{"formula": "cubic perovskite O3SrW", "xc": "r2SCAN", "total magnetic moment per atom [Bohr magnetons per atom]": 0.00}
{"formula": "RbH2I2Br", "sg": "Imm2", "xc": "HSE06", "theoretical minimum direct band gap [eV]": 5.53}
{"formula": "orthorhombic As2Ba2Hg", "sg": "Cmc21", "xc": "HSE06", "theoretical electronic band gap [eV]": 0.64}
{"formula": "rhombohedral LiS2Sm", "sg": "R-3m", "case": "carriers: both", "xc": "PBEsol, with the gap widened to HSE06's", "remark": "4f levels left out", "electronic dielectric constant with a scissor shift to the HSE06 band gap": 5.5, "static dielectric constant ε_0 with a scissor correction to the HSE06 gap": 22.1}
{"formula": "hexagonal AsPtY", "sg": "P63/mmc", "xc": "r2SCAN", "cell volume per atom [Å3/atom]": 20.2}
{"formula": "PaScOs2", "sg": "Fm-3m", "xc": "r2SCAN", "total magnetic moment per atom [Bohr magnetons per atom]": 0.00}
{"formula": "hexagonal Hf3N", "sg": "P63/mmc", "xc": "r2SCAN", "total magnetic moment per atom [Bohr magnetons per atom]": 0.00}
{"formula": "hexagonal GaNi", "sg": "P6/mmm", "xc": "phonons alone in PBEsol, at 300 K", "300 K mean free path of conduction electrons [nm]": 16.6}
{"formula": "petedunnite (CaO6Si2Zn)", "xc": "r2SCAN", "ρ_calc [g/cc]": 3.85, "energy above the convex hull of competing phases [meV atom⁻¹]": 10, "atomisation energy per atom [eV per atom]": 5.87}
{"formula": "rhombohedral As5Cd6Ra2", "sg": "R-3m", "xc": "r2SCAN+rVV10", "photon-energy span of the hyperbolic band [eV]": 0.45, "C*": 5, "lightness index L*": 68, "CIELAB a*": -2, "b* component in CIE L*a*b* color space": -5, "minimum plasma energy over polarizations [eV]": 0.53}
{"formula": "Li2SnSiS4", "sg": "Cm", "xc": "PBEsol", "total magnetic moment per atom [Bohr magnetons per atom]": 0.00}
{"formula": "rhombohedral Br3InSn", "sg": "R3c", "xc": "r2SCAN+rVV10", "low-frequency dielectric constant": 26.7}
{"formula": "orthorhombic K2Se3", "sg": "Cmc21", "xc": "r2SCAN", "ρ_calc [g/cc]": 3.39, "energy above the convex hull of competing phases [meV atom⁻¹]": -30, "atomisation energy per atom [eV per atom]": 2.82, "experiment": "density 3.31 g/cm³ (directly measured, not X-ray density)"}
{"formula": "HfTaC2", "sg": "R-3m", "xc": "r2SCAN", "cell volume per atom [Å3/atom]": 11.7}
{"formula": "monoclinic Ga3Pd7", "sg": "C2/m", "xc": "a learned potential, quasi-harmonic to first order, on a structure that the potential relaxed and DFT didn't", "MLIP-predicted CLTE at T = 300 K, averaged over the three axes [×10⁻⁶ K⁻¹]": 11.8, "MLIP-predicted mean CLTE, 300 K to 1000 K [×10⁻⁶ K⁻¹]": 12.1, "Grüneisen γ (300 K, ML potential)": 2.24, "(∂P/∂T)_V at 300 K from a machine-learned interatomic potential [MPa/K]": 6.15}
{"formula": "CeGeO4", "sg": "I41/amd", "xc": "the Bethe-Salpeter equation (on r2SCAN's bands)", "BSE binding energy of the lowest singlet exciton [eV]": 0.782, "E(first bright exciton) − E(S_1) [meV]": 0.000, "total oscillator strength f_tot of the first bright exciton [per nm³]": 1.15, "oscillator strength of the first bright exciton along its strongest polarization direction [per nm³]": 1.7, "E(S_1) − E(T_1) [meV]": 49.2}